Computed values

r²SCAN gives the neutral Cu vacancy in wurtzite-stannite Cu₂MgSnS₄ a change in net magnetic moment per vacancy of 0.00 Bohr magnetons.
r²SCAN, from the Fermi surface predicts that PaFeAl [C2/m] has an average unscreened plasma frequency of 2.24 eV.
r²SCAN predicts that interstitial B in Hf2TiN3 [I4/mmm] has a ΔM_tot of the cell on adding one B atom of 0.00 Bohr magnetons.
G₀W₀@r²SCAN (with r²SCAN's spin-orbit coupling added) gives ZnInGaTe4 [I-4] a calculated G0W0+SOC direct band gap of 1.78 eV and a calculated E_g,dir − E_g (G0W0+SOC) of 0.00 eV.
r²SCAN predicts that Er₂Ir₂In [P4/mbm] (remark: 4f moments left out) has a net magnetic moment μ of 0.00 Bohr magnetons per atom.
r²SCAN+rVV10 gives Ca₂Pd₃Ge [R-3m] a surface energy of the most stable facet and termination of 0.99 J/m2 and a work function ϕ of the energetically favoured termination of the easiest-to-form crystal face of 2.93 eV.
r²SCAN predicts that a Ho₂Tl₃(121) slab [P4/m] has a γ_surf of 0.77 J/m2.
r²SCAN predicts that Fe2Co2In [R-3m] has a density of 8.73 g/cm3, an energy above the lowest-energy combination of other phases of 196 meV/atom, an E_coh of 4.22 eV atom⁻¹ and a DOS at E_F of 0.55 per eV per atom.
r²SCAN gives Ti3Sn [Cmcm] a K_0 of 110 GPa.
r²SCAN predicts that Hf₂Zr₂C₃ [C2/m] has a ΔH_f of -0.95 eV atom⁻¹.
In experiments on Al (fcc, Fm-3m), the mean surface energy is 1.14 J/m². r²SCAN gives a fcc Al(311) slab a γ_surf of 1.12 J/m2.
r²SCAN gives Sc₃VO [P4/mmm] a K_0 of 97 GPa.